DFT results

Task: estimate the SCAN result for In3GaTeSeS2 [Cm, monoclinic] (remark: doubtful: it includes the strain energy of another functional's geometry).
Answer: ΔE_mix vs. Cm Ga4TeSeS2 and Cm In4TeSeS2 0.193 meV per atom

Task: estimate the SCAN result for In2Ga2TeSeS2 [Cm, monoclinic] (remark: doubtful: it includes the strain energy of another functional's geometry).
Answer: ΔE_mix vs. Cm Ga4TeSeS2 and Cm In4TeSeS2 10.68 meV per atom